Calculated properties

nickel at the Σ3 (111)[1-10] symmetric tilt grain boundary in fcc aluminum, 0.83 nm² per solute atom
functional: r²SCAN
remark: this method missed its lab check; may depend on the cell's size
segregation energy at the most stable site, relative to a substitutional site in bulk Al (negative = favorable segregation): 0.00 eV